Simulation summary

compound, system, method, remark, share of the named motion in the band [%]
α-cristobalite SiO2(101) with 4.9 single silanols per nm², "band of the bend of OH bonded to Hf and Si (mixed with the Hf-O stretch of OH bonded to Hf; the lower in wavenumber of 2 such; one mode per cell) at the reacting site after the step Hf-O-H* + InMe3 → Hf-O-InMe2* + CH4 (earlier: HfCl4 binds at O-H and loses Cl as HCl, then H2O replaces the grafted group's Cl with OH, releasing HCl (three times)), 1.6 nm² cell", r2SCAN+rVV10, "the product may have lower forms; less sure, as it couples to atoms that were held", 45